Relaxed structures from a DFT study of Cu on Ga's site at the Sb core of the 90° Shockley partial in GaSb (F-43m)

They can include metastable forms and reference structures, such as a clean host or a free molecule. Learned potentials proposed many of the starting structures, and made any amorphous part.

The defect in the dipole's cell (CuGa287Sb288, charge -1), relaxed in r2SCAN:
576
Lattice="21.2393 -21.3152 0.0118 23.7565 21.3152 -0.032 0 0 17.3492" pbc="T T T"
Sb 22.113 -18.206 0.013
Ga 24.589 -17.308 0.012
Sb 24.483 -14.651 0.008
Sb 16.967 -14.64 0.011
Ga 19.474 -13.752 0.012
Ga 26.95 -13.716 0.002
Sb 11.882 -11.093 0.018
Sb 19.439 -11.088 0.009
Sb 26.918 -11.075 0
Ga 21.948 -10.206 0.006
Sb 29.43 -7.56 -0.004
Sb 21.981 -7.546 0.007
Ga 24.489 -6.655 0.003
Ga 31.92 -6.684 0.018
Ga 9.305 -6.619 0.016
Ga 16.981 -6.643 0
Sb 39.196 -4.099 -0.014
Sb 9.213 -3.951 0.017
Sb 24.608 -3.996 0.002
Sb 31.981 -4.041 0.032
Ga 4.146 -3.102 0.018
Ga 19.655 -3.107 0.001
Ga 27.119 -3.097 -0.001
Sb 20.011 -0.459 0
Ga 1.224 0.449 0.035
Sb 22.865 3.101 -0.003
Sb 38.332 3.065 0.021
Sb 15.522 3.234 -0.001
Ga 25.396 4.001 0
Ga 40.824 4.01 -0.011
Ga 18.002 4.055 0.001
Sb 33.104 6.599 0.02
Sb 18.072 6.689 0.006
Sb 25.511 6.662 -0.001
Ga 28.038 7.538 0.006
Ga 35.627 7.524 -0.001
Ga 20.559 7.563 -0.002
Sb 13.125 10.187 -0.015
Sb 20.579 10.21 0.003
Sb 28.07 10.206 -0.002
Ga 15.609 11.056 0.028
Ga 23.067 11.107 -0.007
Ga 30.586 11.097 0.011
Sb 23.024 13.764 -0.009
Sb 30.557 13.769 -0.006
Ga 18.05 14.579 -0.015
Ga 25.517 14.655 -0.012
Sb 25.407 17.314 -0.018
Ga 20.392 18.183 -0.016
Sb 3.768 -0.445 0.099
Ga 8.597 0.433 0.078
Ga 33.129 3.899 0.126
Sb 15.576 13.692 0.074
Ga 34.471 -3.17 0.178
Ga 14.95 0.675 0.337
Sb 34.876 -0.602 0.795
Ga 12.661 0.664 1.337
Sb 37.596 -0.656 1.9
Sb 13.228 -3.856 2.003
Sb 11.878 3.156 2.024
Sb 30.627 -11.094 2.146
Ga 13.173 -6.547 2.095
Ga 15.857 -3.043 2.142
Sb 31.243 -0.5 2.137
Ga 26.287 0.449 2.096
Ga 42.498 0.466 2.142
Ga 7.029 4.058 2.121
Ga 14.291 4.146 2.133
Ga 9.417 7.593 2.099
Ga 24.116 18.195 2.148
Sb 18.375 -18.195 2.178
Ga 20.864 -17.297 2.182
Sb 20.744 -14.643 2.177
Sb 28.187 -14.618 2.153
Ga 15.648 -13.791 2.178
Ga 23.236 -13.757 2.173
Sb 15.652 -11.101 2.17
Sb 23.195 -11.101 2.17
Ga 33.127 -10.275 2.161
Ga 10.624 -10.162 2.192
Ga 18.172 -10.205 2.18
Ga 25.685 -10.203 2.172
Sb 33.113 -7.651 2.167
Sb 25.712 -7.554 2.17
Sb 10.635 -7.462 2.179
Sb 18.211 -7.531 2.186
Ga 20.738 -6.656 2.178
Ga 28.205 -6.671 2.161
Sb 5.455 -3.966 2.195
Sb 20.865 -3.993 2.184
Sb 28.305 -4.022 2.161
Ga 37.981 -3.26 2.17
Ga 23.393 -3.094 2.169
Ga 30.78 -3.104 2.182
Ga 7.963 -3.02 2.229
Sb 16.412 -0.427 2.243
Sb 23.731 -0.445 2.151
Ga 18.906 0.447 2.203
Ga 5.079 0.459 2.249
Sb 4.592 3.104 2.17
Sb 19.156 3.103 2.172
Sb 26.657 3.098 2.153
Ga 29.241 3.946 2.162
Ga 36.852 3.858 2.167
Ga 21.655 3.997 2.169
Sb 29.31 6.629 2.163
Sb 36.891 6.572 2.154
Sb 21.772 6.654 2.167
Sb 14.354 6.758 2.169
Ga 31.856 7.5 2.203
Ga 16.851 7.562 2.175
Ga 24.273 7.556 2.166
Sb 16.855 10.195 2.19
Sb 24.31 10.218 2.165
Sb 31.871 10.2 2.177
Ga 19.334 11.089 2.171
Ga 26.817 11.111 2.165
Sb 19.288 13.735 2.169
Sb 26.789 13.777 2.161
Ga 21.762 14.638 2.161
Ga 29.297 14.682 2.166
Sb 21.646 17.291 2.151
Sb 23.766 20.854 2.158
Ga 35.58 -6.771 2.276
Sb 34.315 2.873 2.278
Sb 35.525 -4.143 2.381
Sb 7.671 -0.356 2.414
Cu 33.546 0.45 2.651
Sb 12.67 -0.375 3.869
Ga 12.075 -2.972 4.226
Sb 41.208 -0.461 4.248
Ga 29.904 0.405 4.198
Ga 38.619 0.438 4.171
Ga 10.674 4.108 4.224
Sb 22.121 -18.203 4.349
Sb 16.962 -14.656 4.34
Sb 24.477 -14.654 4.343
Ga 19.47 -13.765 4.343
Ga 26.955 -13.764 4.337
Sb 19.442 -11.101 4.341
Sb 26.905 -11.118 4.335
Ga 14.391 -10.158 4.328
Ga 21.949 -10.217 4.34
Ga 29.388 -10.245 4.32
Sb 21.986 -7.557 4.339
Sb 29.385 -7.614 4.329
Sb 14.41 -7.462 4.303
Ga 31.883 -6.823 4.334
Ga 24.488 -6.657 4.336
Sb 31.882 -4.212 4.317
Sb 24.61 -4.003 4.332
Ga 19.621 -3.085 4.349
Ga 27.116 -3.108 4.323
Sb 27.399 -0.46 4.301
Ga 1.241 0.458 4.327
Sb 30.473 3.032 4.348
Sb 15.442 3.103 4.277
Sb 22.88 3.102 4.333
Sb 38.297 3.091 4.298
Sb 8.204 3.229 4.323
Ga 17.93 3.984 4.334
Ga 25.412 3.997 4.32
Ga 40.815 3.994 4.305
Sb 18.041 6.639 4.341
Sb 10.655 6.738 4.253
Sb 25.527 6.664 4.327
Ga 20.532 7.531 4.333
Ga 35.626 7.506 4.326
Ga 13.13 7.602 4.336
Ga 28.054 7.552 4.323
Sb 13.119 10.225 4.34
Sb 20.564 10.184 4.333
Sb 28.095 10.229 4.327
Ga 23.052 11.091 4.333
Ga 30.617 11.142 4.335
Sb 23.012 13.748 4.329
Sb 30.622 13.834 4.327
Ga 18.049 14.601 4.347
Ga 25.503 14.641 4.326
Sb 25.384 17.298 4.318
Ga 20.397 18.204 4.314
Ga 24.597 -17.304 4.351
Sb 11.883 -11.106 4.354
Ga 16.956 -6.606 4.352
Ga 9.388 -6.499 4.357
Sb 39.206 -4.07 4.359
Sb 17.046 -3.932 4.362
Sb 9.411 -3.786 4.359
Ga 4.113 -3.116 4.351
Sb 3.752 -0.456 4.351
Sb 19.992 -0.438 4.423
Ga 15.155 0.431 4.392
Ga 22.544 0.451 4.359
Ga 33.109 3.864 4.403
Sb 33.1 6.578 4.397
Ga 15.619 11.043 4.364
Sb 15.594 13.67 4.401
Ga 34.271 -3.202 4.561
Ga 8.787 0.662 4.685
Sb 33.769 -0.605 4.968
Ga 11.07 0.652 5.691
Sb 31.16 -0.671 6.26
Sb 37.643 -0.503 6.425
Ga 42.482 0.452 6.414
Sb 11.823 3.14 6.372
Ga 9.427 7.578 6.442
Sb 18.349 -18.207 6.509
Ga 20.845 -17.311 6.515
Sb 20.733 -14.652 6.516
Sb 28.185 -14.61 6.521
Ga 15.692 -13.751 6.507
Ga 23.228 -13.768 6.515
Sb 15.669 -11.076 6.493
Sb 23.186 -11.111 6.512
Sb 30.631 -11.1 6.486
Ga 10.624 -10.169 6.521
Ga 18.189 -10.199 6.507
Ga 25.675 -10.218 6.502
Ga 33.118 -10.244 6.521
Sb 25.696 -7.57 6.506
Sb 33.109 -7.62 6.527
Sb 10.634 -7.47 6.522
Sb 18.227 -7.534 6.503
Ga 20.751 -6.658 6.506
Ga 28.189 -6.706 6.5
Ga 13.168 -6.552 6.492
Sb 28.257 -4.066 6.502
Sb 5.428 -4 6.509
Sb 20.878 -3.999 6.502
Sb 13.216 -3.858 6.48
Ga 30.747 -3.263 6.473
Ga 37.949 -3.163 6.507
Ga 23.407 -3.101 6.503
Ga 7.924 -3.047 6.506
Sb 23.758 -0.454 6.515
Ga 26.271 0.468 6.488
Sb 4.591 3.117 6.509
Sb 19.132 3.092 6.507
Sb 26.636 3.113 6.499
Ga 14.309 4.006 6.463
Ga 21.646 3.984 6.497
Ga 29.198 3.985 6.474
Ga 37.024 3.966 6.515
Ga 7.04 4.07 6.52
Sb 21.765 6.646 6.501
Sb 36.943 6.643 6.495
Sb 14.333 6.656 6.484
Sb 29.293 6.656 6.501
Ga 16.821 7.528 6.509
Ga 24.271 7.541 6.495
Ga 31.831 7.536 6.528
Sb 16.843 10.17 6.53
Sb 24.307 10.204 6.498
Sb 31.863 10.222 6.513
Ga 19.329 11.059 6.502
Ga 26.813 11.092 6.496
Sb 19.297 13.703 6.499
Sb 26.778 13.756 6.492
Ga 21.761 14.643 6.495
Ga 29.283 14.653 6.49
Sb 21.651 17.302 6.485
Ga 24.123 18.205 6.487
Sb 23.794 20.869 6.464
Ga 35.596 -6.789 6.58
Sb 35.552 -4.164 6.639
Ga 15.81 -3.005 6.554
Sb 7.334 -0.43 6.611
Ga 4.853 0.454 6.556
Ga 18.678 0.451 6.582
Sb 34.515 3.03 6.621
Sb 16.074 -0.345 6.737
Ga 35.175 0.423 6.923
Sb 11.067 -0.408 8.201
Ga 30.15 0.432 8.526
Ga 38.888 0.425 8.542
Sb 14.442 -7.515 8.639
Ga 11.713 -3.003 8.552
Sb 27.555 -0.456 8.599
Sb 41.378 -0.469 8.624
Sb 30.481 3.08 8.633
Ga 10.688 4.088 8.558
Sb 10.647 6.716 8.609
Ga 13.134 7.558 8.649
Sb 22.113 -18.206 8.686
Ga 24.589 -17.308 8.686
Sb 24.484 -14.651 8.683
Sb 16.966 -14.642 8.682
Ga 19.474 -13.753 8.687
Ga 26.951 -13.716 8.677
Sb 11.88 -11.102 8.693
Sb 19.439 -11.088 8.683
Sb 26.918 -11.075 8.674
Ga 14.401 -10.196 8.667
Ga 21.948 -10.206 8.681
Ga 29.411 -10.205 8.655
Sb 29.428 -7.561 8.669
Sb 21.982 -7.545 8.682
Ga 24.491 -6.654 8.677
Ga 31.922 -6.696 8.691
Ga 9.305 -6.619 8.691
Ga 16.98 -6.646 8.675
Sb 39.2 -4.101 8.65
Sb 9.213 -3.952 8.692
Sb 17.103 -3.983 8.669
Sb 24.612 -3.994 8.678
Sb 31.968 -4.048 8.688
Ga 4.146 -3.102 8.691
Ga 19.655 -3.107 8.676
Ga 27.125 -3.097 8.667
Sb 20.012 -0.46 8.676
Ga 1.225 0.449 8.706
Ga 22.529 0.454 8.659
Sb 8.267 3.112 8.658
Sb 22.865 3.101 8.671
Sb 38.341 3.055 8.674
Sb 15.523 3.235 8.674
Ga 33.088 3.895 8.727
Ga 25.396 4.002 8.666
Ga 40.834 4.01 8.663
Ga 18.002 4.056 8.675
Sb 33.098 6.594 8.693
Sb 18.072 6.689 8.678
Sb 25.51 6.662 8.671
Ga 28.036 7.537 8.672
Ga 35.627 7.513 8.663
Ga 20.559 7.563 8.671
Sb 13.125 10.185 8.657
Sb 20.579 10.21 8.676
Sb 28.069 10.205 8.672
Ga 15.611 11.048 8.7
Ga 23.067 11.106 8.666
Ga 30.586 11.095 8.684
Sb 15.581 13.683 8.74
Sb 23.024 13.763 8.664
Sb 30.557 13.768 8.669
Ga 18.053 14.575 8.659
Ga 25.517 14.654 8.662
Sb 25.407 17.313 8.655
Ga 20.396 18.181 8.657
Sb 3.769 -0.445 8.772
Ga 8.597 0.433 8.752
Ga 34.471 -3.26 8.864
Ga 14.95 0.675 9.011
Sb 34.991 -0.683 9.378
Ga 12.66 0.664 10.01
Sb 37.631 -0.661 10.6
Sb 13.227 -3.858 10.678
Sb 11.878 3.155 10.698
Sb 28.187 -14.62 10.827
Ga 23.238 -13.755 10.848
Sb 15.647 -11.11 10.845
Sb 23.198 -11.099 10.845
Sb 30.627 -11.097 10.82
Ga 33.128 -10.283 10.835
Ga 25.687 -10.201 10.846
Sb 33.114 -7.659 10.841
Sb 25.715 -7.55 10.845
Ga 28.211 -6.67 10.837
Ga 13.171 -6.549 10.769
Sb 28.305 -4.015 10.838
Ga 38.004 -3.276 10.845
Ga 23.394 -3.095 10.844
Ga 15.855 -3.044 10.816
Sb 31.104 -0.499 10.796
Sb 23.73 -0.445 10.828
Ga 26.285 0.454 10.768
Ga 42.506 0.467 10.812
Sb 4.592 3.103 10.843
Sb 19.156 3.103 10.846
Sb 26.647 3.102 10.827
Ga 36.927 3.844 10.841
Ga 21.656 3.998 10.843
Ga 29.225 3.955 10.834
Ga 7.028 4.057 10.795
Ga 14.291 4.146 10.807
Sb 29.303 6.634 10.837
Sb 36.88 6.56 10.829
Sb 21.771 6.654 10.841
Sb 14.354 6.758 10.843
Ga 9.416 7.591 10.773
Ga 16.852 7.559 10.849
Ga 24.272 7.556 10.84
Sb 24.31 10.218 10.839
Ga 19.334 11.086 10.845
Ga 26.816 11.109 10.839
Sb 19.291 13.732 10.843
Sb 26.789 13.775 10.835
Ga 21.765 14.635 10.835
Ga 29.296 14.682 10.84
Sb 21.65 17.288 10.824
Ga 24.118 18.193 10.821
Sb 23.772 20.852 10.83
Sb 18.381 -18.195 10.852
Ga 20.869 -17.296 10.856
Sb 20.746 -14.642 10.851
Ga 15.649 -13.802 10.853
Ga 10.623 -10.167 10.866
Ga 18.17 -10.21 10.854
Sb 10.634 -7.466 10.854
Sb 18.209 -7.535 10.861
Ga 20.737 -6.658 10.852
Sb 5.454 -3.967 10.869
Sb 20.865 -3.994 10.859
Ga 30.804 -3.156 10.863
Ga 7.962 -3.02 10.903
Sb 16.411 -0.428 10.916
Ga 18.904 0.447 10.876
Ga 5.08 0.459 10.922
Ga 31.849 7.496 10.877
Sb 16.857 10.191 10.863
Sb 31.87 10.196 10.851
Ga 35.59 -6.812 10.952
Sb 34.283 3.001 10.965
Sb 35.557 -4.185 11.056
Sb 7.671 -0.356 11.087
Ga 33.555 0.427 11.301
Sb 12.668 -0.375 12.543
Ga 12.074 -2.972 12.899
Sb 41.229 -0.465 12.921
Ga 29.885 0.435 12.929
Ga 38.65 0.442 12.885
Ga 10.673 4.106 12.898
Sb 10.656 6.736 12.928
Sb 22.123 -18.203 13.024
Ga 24.598 -17.304 13.025
Sb 16.964 -14.655 13.018
Sb 24.477 -14.654 13.017
Ga 19.473 -13.763 13.018
Ga 26.956 -13.765 13.011
Sb 11.88 -11.111 13.028
Sb 19.443 -11.101 13.016
Sb 26.905 -11.119 13.01
Ga 14.39 -10.162 13.004
Ga 21.951 -10.215 13.014
Ga 29.388 -10.248 12.995
Sb 21.987 -7.556 13.013
Sb 29.382 -7.617 13.006
Sb 14.408 -7.465 12.977
Ga 31.884 -6.842 13.011
Ga 24.49 -6.655 13.011
Ga 16.954 -6.608 13.026
Ga 9.387 -6.499 13.031
Sb 31.88 -4.228 13.013
Sb 39.216 -4.075 13.04
Sb 24.611 -4 13.007
Sb 17.044 -3.934 13.036
Sb 9.411 -3.786 13.032
Ga 4.113 -3.116 13.025
Ga 19.619 -3.085 13.023
Ga 27.12 -3.107 13.006
Sb 3.755 -0.456 13.025
Sb 27.388 -0.453 12.981
Ga 1.245 0.458 13.001
Ga 22.54 0.452 13.034
Sb 15.442 3.103 12.952
Sb 22.879 3.103 13.009
Sb 30.445 3.056 13.037
Sb 38.313 3.089 12.997
Sb 8.203 3.228 12.998
Ga 17.93 3.984 13.009
Ga 25.411 3.999 13.002
Ga 40.832 3.998 12.981
Sb 18.041 6.639 13.017
Sb 25.524 6.666 13.003
Ga 20.532 7.53 13.009
Ga 35.628 7.499 13.012
Ga 13.13 7.6 13.011
Ga 28.052 7.551 13.005
Sb 13.12 10.223 13.016
Sb 20.565 10.183 13.008
Sb 28.094 10.229 13.003
Ga 15.623 11.032 13.041
Ga 23.052 11.09 13.009
Ga 30.615 11.142 13.01
Sb 23.013 13.747 13.005
Sb 30.621 13.834 13.001
Ga 18.055 14.595 13.022
Ga 25.503 14.639 13
Sb 25.384 17.297 12.993
Ga 20.407 18.198 12.99
Sb 19.988 -0.438 13.097
Ga 15.153 0.431 13.065
Sb 33.093 6.585 13.08
Sb 15.603 13.657 13.083
Ga 34.292 -3.284 13.225
Ga 33.074 3.883 13.155
Ga 8.785 0.661 13.36
Sb 33.805 -0.692 13.761
Ga 11.069 0.651 14.365
Sb 31.152 -0.667 14.962
Sb 11.823 3.14 15.047
Sb 37.655 -0.508 15.11
Ga 42.491 0.454 15.094
Ga 14.309 4.006 15.137
Ga 9.427 7.577 15.116
Sb 23.8 20.868 15.138
Sb 18.353 -18.206 15.189
Ga 20.848 -17.31 15.191
Sb 20.734 -14.652 15.191
Sb 28.185 -14.611 15.196
Ga 15.693 -13.751 15.186
Ga 23.23 -13.768 15.189
Sb 15.67 -11.076 15.169
Sb 23.187 -11.11 15.187
Sb 30.631 -11.101 15.162
Ga 10.624 -10.169 15.196
Ga 18.189 -10.199 15.182
Ga 25.677 -10.217 15.177
Ga 33.119 -10.247 15.196
Sb 25.697 -7.569 15.181
Sb 33.109 -7.622 15.208
Sb 10.633 -7.47 15.195
Sb 18.226 -7.534 15.177
Ga 20.75 -6.658 15.18
Ga 28.191 -6.705 15.178
Ga 13.167 -6.552 15.166
Sb 28.258 -4.064 15.183
Sb 5.428 -4 15.184
Sb 20.876 -3.999 15.175
Sb 13.215 -3.858 15.154
Ga 30.753 -3.271 15.173
Ga 37.954 -3.169 15.185
Ga 23.404 -3.101 15.177
Ga 7.923 -3.047 15.181
Ga 15.809 -3.005 15.228
Sb 23.752 -0.454 15.188
Ga 4.852 0.454 15.231
Ga 26.264 0.469 15.176
Sb 4.591 3.117 15.184
Sb 19.132 3.092 15.182
Sb 26.634 3.113 15.181
Ga 21.646 3.985 15.174
Ga 29.196 3.984 15.195
Ga 37.025 3.968 15.207
Ga 7.039 4.069 15.194
Sb 21.765 6.647 15.177
Sb 36.943 6.645 15.18
Sb 14.333 6.656 15.16
Sb 29.292 6.656 15.183
Ga 16.821 7.527 15.186
Ga 24.271 7.542 15.173
Ga 31.828 7.54 15.22
Sb 16.844 10.169 15.21
Sb 24.306 10.204 15.174
Sb 31.861 10.225 15.187
Ga 19.329 11.058 15.178
Ga 26.813 11.092 15.172
Sb 19.298 13.703 15.177
Sb 26.778 13.757 15.167
Ga 21.763 14.642 15.171
Ga 29.283 14.653 15.165
Sb 21.653 17.3 15.165
Ga 24.125 18.205 15.162
Ga 35.597 -6.795 15.255
Sb 35.558 -4.17 15.336
Sb 7.333 -0.431 15.287
Ga 18.676 0.451 15.256
Sb 34.515 3.034 15.323
Sb 16.072 -0.345 15.411
Ga 35.224 0.443 15.694
Sb 11.068 -0.408 16.877
Ga 11.715 -3.003 17.226
Ga 38.892 0.435 17.23
Ga 10.688 4.088 17.233
Ga 14.403 -10.191 17.342
Ga 29.411 -10.203 17.33
Sb 14.443 -7.511 17.313
Sb 17.104 -3.981 17.343
Sb 27.555 -0.461 17.273
Sb 41.379 -0.466 17.296
Ga 30.157 0.413 17.297
Ga 22.527 0.454 17.334
Sb 8.267 3.112 17.333
Sb 30.511 3.067 17.323
Sb 10.647 6.717 17.284
Ga 13.134 7.559 17.324
